{"compound": "TaNb2AlB8", "space_group": "P6/mmm", "system": "S substituting for B (site 2 of 2), 1 in 32", "method": "DFT-r2SCAN", "substitution energy [eV]": 4.10}